formula & space group & system & theory & remark & result \\
\hline
Au3 Cd2 & P$\bar{3}$m1 & - & SevenNet-0 (machine-learned potential) & - & elastic constant C$_{11}$ 92.92 GPa; elastic constant C$_{12}$ 87.98 GPa; elastic constant C$_{13}$ 63.16 GPa; elastic constant C$_{33}$ 116.0 GPa; elastic constant C$_{44}$ 9.69 GPa \\
F2 Ga2 Mg1 N2 & F$\bar{4}$3m & - & SevenNet-0 (machine-learned potential) & - & elastic constant C$_{11}$ 88.26 GPa; elastic constant C$_{12}$ 98.53 GPa; elastic constant C$_{44}$ 42.52 GPa \\
B2 RuTa & Pm$\bar{3}$m & - & DFT (r2SCAN) & doubtful: the cell is unstable against strain in DFT & elastic constant C$_{11}$ 117.1 GPa; elastic constant C$_{12}$ 346.2 GPa; elastic constant C$_{44}$ 87.31 GPa \\
CsCl-type HfIr & - & - & rVV10 & doubtful: the cell is unstable against strain in DFT & elastic constant C$_{11}$ 174.2 GPa; elastic constant C$_{12}$ 209.1 GPa; elastic constant C$_{44}$ 67.32 GPa \\
cubic disilver oxide & - & - & DFT (r2SCAN) & - & elastic constant C$_{11}$ 84.08 GPa; elastic constant C$_{12}$ 82.74 GPa; elastic constant C$_{44}$ -0.69 GPa \\
MgO (magnesium monoxide) & P4$_2$/mnm & - & rigid-ion Morse (force field) & - & elastic constant C$_{11}$ 100.2 GPa; elastic constant C$_{12}$ 100.8 GPa; elastic constant C$_{13}$ 109.4 GPa; elastic constant C$_{33}$ 191.0 GPa; elastic constant C$_{44}$ 30.72 GPa \\
TiYO3 & P3m1 & - & SevenNet-0 (machine-learned potential) & doubtful: it relaxed to a cell whose proportions differ from the given one's by over 8% & elastic constant C$_{11}$ 175.9 GPa; elastic constant C$_{12}$ 152.9 GPa; elastic constant C$_{13}$ 67.38 GPa; elastic constant C$_{33}$ 103.3 GPa; elastic constant C$_{44}$ 34.44 GPa \\
Al2 Nb1 Ti1 & Fm$\bar{3}$m & - & MACE-MPA-0 (machine-learned potential) & - & elastic constant C$_{11}$ 10.83 GPa; elastic constant C$_{12}$ 159.3 GPa; elastic constant C$_{44}$ 46.94 GPa \\
Nb$_3$Ge (triniobium germanide) & Pm$\bar{3}$m & - & DFT-PBEsol & doubtful: the cell is unstable against strain in DFT & elastic constant C$_{11}$ 144.6 GPa; elastic constant C$_{12}$ 205.7 GPa; elastic constant C$_{44}$ 86.77 GPa \\
Pb1 Se3 Te2 Zn4 & R3m & - & SevenNet-l3i5 (machine-learned potential) & - & elastic constant C$_{11}$ 63.22 GPa; elastic constant C$_{12}$ 34.71 GPa; elastic constant C$_{13}$ 29.61 GPa; elastic constant C$_{33}$ 71.41 GPa; elastic constant C$_{44}$ -1.82 GPa \\
Ti (titanium) & Im$\bar{3}$m & - & GFN1-xTB (tight binding) & doubtful: the cell is unstable against strain in DFT & elastic constant C$_{11}$ 107.3 GPa; elastic constant C$_{12}$ 152.9 GPa; elastic constant C$_{44}$ 93.78 GPa \\
Pt2Cu3 & P63/mmc & - & PET-OMat-S (machine-learned potential) & doubtful: the cell is unstable against strain in DFT & elastic constant C$_{11}$ 102.6 GPa; elastic constant C$_{12}$ 131.5 GPa; elastic constant C$_{13}$ 124.3 GPa; elastic constant C$_{33}$ 223.8 GPa; elastic constant C$_{44}$ 44.34 GPa \\
B1 Cu2 K1 N2 & I4/mmm & - & PET-OMAD-S (machine-learned potential) & - & elastic constant C$_{11}$ 86.27 GPa; elastic constant C$_{12}$ 127.5 GPa; elastic constant C$_{13}$ 83.31 GPa; elastic constant C$_{33}$ 200.7 GPa; elastic constant C$_{44}$ 32.05 GPa \\
Zn6AlSn & R-3m & - & PET-OMAD-S (machine-learned potential) & - & elastic constant C$_{11}$ 91.04 GPa; elastic constant C$_{12}$ 80.50 GPa; elastic constant C$_{13}$ 44.36 GPa; elastic constant C$_{33}$ 87.15 GPa; elastic constant C$_{44}$ 5.16 GPa \\
Pt1 Ru2 Ta1 & Fm$\bar{3}$m & - & PET-OMAD-S (machine-learned potential) & doubtful: the cell is unstable against strain in DFT & elastic constant C$_{11}$ 211.2 GPa; elastic constant C$_{12}$ 309.2 GPa; elastic constant C$_{44}$ 129.7 GPa \\
Ni1 V2 & Fm$\bar{3}$m & - & PET-OMat-S (machine-learned potential) & - & elastic constant C$_{11}$ 151.1 GPa; elastic constant C$_{12}$ 136.1 GPa; elastic constant C$_{44}$ -5.73 GPa \\
LaScO3 & P3m1 & - & DFT-PBE & doubtful: the cell is unstable against strain in DFT & elastic constant C$_{11}$ 181.8 GPa; elastic constant C$_{12}$ 135.1 GPa; elastic constant C$_{13}$ 63.68 GPa; elastic constant C$_{33}$ 110.4 GPa; elastic constant C$_{44}$ 54.17 GPa \\
Sc2O2Te & I4/mmm & - & SevenNet-l3i5 (machine-learned potential) & - & elastic constant C$_{11}$ 163.8 GPa; elastic constant C$_{12}$ 63.29 GPa; elastic constant C$_{13}$ 28.88 GPa; elastic constant C$_{33}$ 83.58 GPa; elastic constant C$_{44}$ -4.92 GPa \\
InSbSe2Te & R3m & - & SevenNet-0+D3(BJ) (machine-learned potential) & - & elastic constant C$_{11}$ 48.30 GPa; elastic constant C$_{12}$ 49.72 GPa; elastic constant C$_{13}$ 27.50 GPa; elastic constant C$_{33}$ 52.16 GPa; elastic constant C$_{44}$ 4.86 GPa \\
Cd2 Se3 Sn1 & P$\bar{3}$m1 & on the lattice of Pb2SnSe3 & SevenNet-0 (machine-learned potential) & - & elastic constant C$_{11}$ 30.37 GPa; elastic constant C$_{12}$ 34.57 GPa; elastic constant C$_{13}$ 14.55 GPa; elastic constant C$_{33}$ 53.69 GPa; elastic constant C$_{44}$ 0.09 GPa \\
B1 In1 N2 & P3m1 & - & PET-OMAD-S (machine-learned potential) & - & elastic constant C$_{11}$ 89.07 GPa; elastic constant C$_{12}$ 257.5 GPa; elastic constant C$_{13}$ 109.5 GPa; elastic constant C$_{33}$ 544.0 GPa; elastic constant C$_{44}$ 61.80 GPa \\
Pd1 Pt1 S2 & P$\bar{3}$m1 & - & DFT-PBE & doubtful: the cell is unstable against strain in DFT & elastic constant C$_{11}$ 140.2 GPa; elastic constant C$_{12}$ 121.6 GPa; elastic constant C$_{13}$ 96.56 GPa; elastic constant C$_{33}$ 168.3 GPa; elastic constant C$_{44}$ -16.83 GPa \\
cubic palladium disulfide & - & - & DFT (r2SCAN) & doubtful: the cell is unstable against strain in DFT & elastic constant C$_{11}$ 87.20 GPa; elastic constant C$_{12}$ 110.8 GPa; elastic constant C$_{44}$ 35.61 GPa \\
Na$_2$O (sodium monoxide) & Pn$\bar{3}$m & - & SevenNet-l3i5 (machine-learned potential) & - & elastic constant C$_{11}$ 21.81 GPa; elastic constant C$_{12}$ 31.22 GPa; elastic constant C$_{44}$ 8.23 GPa \\
Nb3Sn & Pm-3m & - & PET-OMAD-S (machine-learned potential) & doubtful: the cell is unstable against strain in DFT & elastic constant C$_{11}$ 139.0 GPa; elastic constant C$_{12}$ 171.6 GPa; elastic constant C$_{44}$ 87.12 GPa \\
Be2 Co1 Hf1 & Fm$\bar{3}$m & - & MACE-MPA-0 (machine-learned potential) & - & elastic constant C$_{11}$ 106.0 GPa; elastic constant C$_{12}$ 154.9 GPa; elastic constant C$_{44}$ 70.26 GPa \\
Ca1 Fe1 O2 & P4/mmm & on the lattice of CaCuO2 & DFT-PBEsol & doubtful & elastic constant C$_{11}$ 285.4 GPa \\
As1 Ba1 Mg2 P1 & P4mm & - & PET-OMAD-S (machine-learned potential) & - & elastic constant C$_{11}$ 78.03 GPa; elastic constant C$_{12}$ 11.44 GPa; elastic constant C$_{13}$ 29.78 GPa; elastic constant C$_{33}$ 54.16 GPa; elastic constant C$_{44}$ -19.48 GPa \\
Ge1 Ni1 W1 & I4mm & - & SevenNet-l3i5 (machine-learned potential) & - & elastic constant C$_{11}$ 364.6 GPa; elastic constant C$_{12}$ 191.2 GPa; elastic constant C$_{13}$ 227.8 GPa; elastic constant C$_{33}$ 280.1 GPa; elastic constant C$_{44}$ -62.08 GPa \\
CuZnH3 & Pm-3m & - & PET-OMat-S (machine-learned potential) & doubtful: the cell is unstable against strain in DFT & elastic constant C$_{11}$ 73.77 GPa; elastic constant C$_{12}$ 70.52 GPa; elastic constant C$_{44}$ -36.50 GPa \\
Ag1 Au1 In2 Pd2 & P3m1 & - & MACE-MPA-0 (machine-learned potential) & - & elastic constant C$_{11}$ 154.6 GPa; elastic constant C$_{12}$ 97.53 GPa; elastic constant C$_{13}$ 71.17 GPa; elastic constant C$_{33}$ 160.9 GPa; elastic constant C$_{44}$ 15.27 GPa \\
Cd1 O4 Sn3 & P4mm & - & rev-vdW-DF2 & doubtful: the cell is unstable against strain in DFT & elastic constant C$_{11}$ 68.72 GPa; elastic constant C$_{12}$ 68.91 GPa; elastic constant C$_{13}$ 13.36 GPa; elastic constant C$_{33}$ 25.82 GPa; elastic constant C$_{44}$ -50.38 GPa \\